At the LAK on r2SCAN geometries level, an H atom (neighbours Ga at 1.58 Å (which has 3 O), In at 2.28 Å (5 O); nearest O at 2.66 and 2.66 Å) at an O vacancy holding two H (charge 0; as two H on metals; the missing O was bonded to 1 In and 2 Ga; nearest metals Ga at 1.6 Å, In at 2.2 Å, Ga at 2.5 Å, Zn at 2.9 Å and Ga at 3.6 Å) in amorphous InGaZnO4 of low density (5.53 g/cm³) (remark: such values missed their lab check, which had only other elements; a learned potential made the glass) shows a quadrupolar coupling C_Q(²H) of 0.073 MHz and a quadrupolar asymmetry of 0.16.